DFT results

Formula, System, Method, Remark, Result
MoF₆ adsorption on clean Ia-3 Y₂O₃(111), "intact molecule, surface coverage 0.52 nm^-2", rev-vdW-DF2//r²SCAN+rVV10, "not checked against measurements; at best metastable, as a reacted form is lower in r2SCAN+rVV10", "adsorption energy, negative when adsorption is favourable -2.84 eV"
"MoO2Cl2 adsorbed on bare tetragonal SrTiO3(001), TiO2-ended", "coverage 0.83 per nm², intact", r²SCAN+rVV10, "not checked against measurements; the real surface's reconstruction is left out; at best metastable, as a reacted form is lower in r2SCAN+rVV10", "adsorption energy, negative when adsorption is favourable -2.71 eV"
RuCp2 adsorbed on β-Si3N4(0001) with 6.0 Cl and 6.0 NH per nm², "intact molecule, surface coverage 0.67 nm^-2", r²SCAN+rVV10, not checked against measurements, "adsorption energy, negative when adsorption is favourable -0.42 eV"
SiH₄ on Ni/Si-terminated NiSi(111) in the presence of preadsorbed CH₂CHCH₂ (1.7 × 10¹⁴ cm⁻²), 1.16 nm² surface supercell, RPBE//rev-vdW-DF2, the same calculation in rev-vdW-DF2 missed its lab check on clean surfaces; it may split as it lands, "surface binding energy of the adsorbate, E_b (negative if bound) 0.30 eV"
Cl₂ on GaN(0001) with 75% of top Ga sites capped by OH and 25% by H₂O, "intact molecule, surface coverage 0.95 nm^-2", HSE06-D3//r²SCAN+rVV10, "not checked against measurements; the slab has an unscreened polarization field; the surface is metastable, as it has a lower form", "adsorption energy, negative when adsorption is favourable -0.35 eV"
(CH₃)₂NNH₂ adsorbate on Rh(111) precovered with acetylacetonate (acac) at an areal density of 1.9 nm⁻², "1.57 nm² cell, acac: acetylacetonate", optB88-vdW//rev-vdW-DF2, the same calculation in rev-vdW-DF2 missed its lab check on clean surfaces, "surface binding energy of the adsorbate, E_b (negative if bound) -1.85 eV"
TaI₅ adsorbed on Si-terminated TaSi₂(101̄2) precovered with 13.8 H per nm², 1.53 nm² surface supercell, optB88-vdW//rev-vdW-DF2, the same calculation in rev-vdW-DF2 missed its lab check on clean surfaces, "surface binding energy of the adsorbate, E_b (negative if bound) -1.46 eV"
cyclo[CH2CH2CH2CHCH] adsorbed on Hf/N-terminated HfN(100), -, r²SCAN+rVV10//rev-vdW-DF2, the same calculation in rev-vdW-DF2 missed its lab check, "surface binding energy of the adsorbate, E_b (negative if bound) -1.61 eV; E_f (vs. CH₄(g), H₂(g)) 3.82 eV"
"CoCp2 adsorbed on Si(100)-(2×1), with one NH2 and one H on each dimer, and every NH2 on the same side of the row", "intact molecule, surface coverage 0.85 nm^-2", ωB97M-V//r²SCAN+rVV10, not checked against measurements, "adsorption energy, negative when adsorption is favourable -0.70 eV"
SiHCl3 adsorbed on Co/Si-terminated CoSi(100) precovered with 20.5 Co per nm², 1.17 nm² cell, r²SCAN+rVV10//rev-vdW-DF2, the same calculation in rev-vdW-DF2 missed its lab check on clean surfaces; the energy of spin polarization is rev-vdW-DF2's; it may split as it lands; the slab's lower magnetic state isn't used, "surface binding energy of the adsorbate, E_b (negative if bound) -0.99 eV"
tBuNH2 adsorbed on bare monoclinic HfO2(-111), "intact molecule, surface coverage 0.76 nm^-2", RPBE-D3//r²SCAN+rVV10, -, "adsorption energy, negative when adsorption is favourable -1.52 eV"
CH3CH2OH adsorbed on Mo(110) precovered with 4.5 N(CH3)2 per nm², 1.12 nm² cell, r²SCAN+rVV10//rev-vdW-DF2, "the same calculation in rev-vdW-DF2 missed its lab check on clean surfaces; the layer rearranges into a higher form than its reference, and a lower one may exist", "surface binding energy of the adsorbate, E_b (negative if bound) -0.37 eV"
SiH3N(CH3)2 adsorbed on Si-terminated MnP-type RhSi(011) (axes b < a < c) precovered with 3.8 N(CH3)2 per nm², 1.58 nm² surface supercell, rev-vdW-DF2, this method missed its lab check on clean surfaces; an adsorbed state may be short-lived; it may split as it lands, "surface binding energy of the adsorbate, E_b (negative if bound) -0.35 eV"
"Sn(NMe2)4 adsorbed on fluorinated anatase TiO2(101), with 5.2 terminal F and 5.2 bridging F per nm²", "intact molecule, surface coverage 0.86 nm^-2", r²SCAN+rVV10, "not checked against measurements; the gap nearly closes, so it's sensitive to the cell and method; at best metastable, as a reacted form is lower in r2SCAN+rVV10", "adsorption energy, negative when adsorption is favourable -1.30 eV"
"Ni(CH₂CHCH₂)₂ at Ni-terminated Ni₂Si(100) (δ phase, b < a < c axis convention) precovered by 2.9 CH₂CHCH₂ per nm²", 1.05 nm² surface supercell, RPBE//rev-vdW-DF2, the same calculation in rev-vdW-DF2 missed its lab check on clean surfaces, "surface binding energy of the adsorbate, E_b (negative if bound) 1.34 eV; change in adsorption energy relative to the clean surface (positive = weaker binding) 2.71 eV"
"acetylacetone (enol) adsorbed on AlN(0001), with three F for every four top Al atoms", "coverage 1.00 per nm², intact", r²SCAN+rVV10, not checked against measurements; the slab has an unscreened polarization field; a bond of the surface opens, "adsorption energy, negative when adsorption is favourable -4.04 eV"
Ru(C6H6)(tmm) adsorbed on Ru(0001) precovered with 7.5 NH per nm², "1.59 nm² cell, tmm: trimethylenemethane", RPBE//rev-vdW-DF2, the same calculation in rev-vdW-DF2 missed its lab check on clean surfaces; the layer has a lower arrangement that the search missed, "surface binding energy of the adsorbate, E_b (negative if bound) 1.36 eV; change in adsorption energy relative to the clean surface (positive = weaker binding) 1.18 eV"
SiH₄ adsorbed on the Si-terminated (110) face of Mo₃Si after preadsorption of 3.7 PF₃ species per nm², 1.35 nm² surface supercell, rev-vdW-DF2, "this method missed its lab check on clean surfaces; the layer rearranges into a higher form than its reference, and a lower one may exist", "surface binding energy of the adsorbate, E_b (negative if bound) -1.02 eV; change in adsorption energy relative to the clean surface (positive = weaker binding) 0.37 eV"
NO on Ge(100)-(2×1) with each dimer atom capped by a single H, "intact molecule, surface coverage 0.78 nm^-2", ωB97M-V//r²SCAN+rVV10, "not checked against measurements; at best metastable, as a reacted form is lower in r2SCAN+rVV10", "adsorption energy, negative when adsorption is favourable -0.15 eV"
"Al(CH₃CH(CH₂)CH₃)2F on D023-ZrAl₃(110), Al-terminated", -, optB88-vdW//rev-vdW-DF2, "the same calculation in rev-vdW-DF2 missed its lab check; some starts fell apart, so it may be short-lived", "surface binding energy of the adsorbate, E_b (negative if bound) -1.82 eV; reaction energy to form it from solid aluminum and gaseous CH₄, HF and H₂ 1.72 eV"
SiBrI₃ surface species on tetragonal MoSi₂(110) with Mo and Si in the outermost layer, -, rev-vdW-DF2, this method missed its lab check, "surface binding energy of the adsorbate, E_b (negative if bound) -3.18 eV; formation energy relative to HBr(g), SiH₄(g), HI(g) and H₂(g) -5.92 eV"
"SiMe3(NMe2) adsorbed on hydroxylated monoclinic ZrO2(-111), with 2.3 terminal OH, 2.3 bridging OH and 2.3 H2O per nm²", "intact molecule, surface coverage 0.75 nm^-2", HSE06-D3//r²SCAN+rVV10, not checked against measurements, "adsorption energy, negative when adsorption is favourable -0.92 eV"
SiH₄ adsorbed on the Si-terminated (111) face of NiSi₂ after preadsorption of 5.2 CH₂CHCH₂ species per nm², 1.15 nm² surface supercell, r²SCAN+rVV10//rev-vdW-DF2, the same calculation in rev-vdW-DF2 missed its lab check on clean surfaces; the surface itself rearranges; the layer has a lower arrangement that the search missed; the search may have missed a lower arrangement of the layer, "surface binding energy of the adsorbate, E_b (negative if bound) -0.23 eV; change in adsorption energy relative to the clean surface (positive = weaker binding) -0.03 eV"
AlH(CH₃)I adsorbed on Al/Cu-terminated θ-CuAl₂ (101) slab, -, optB88-vdW//rev-vdW-DF2, the same calculation in rev-vdW-DF2 missed its lab check, "surface binding energy of the adsorbate, E_b (negative if bound) -1.63 eV; reaction energy to form it from solid aluminum and gaseous CH₄, HI and H₂ -1.72 eV"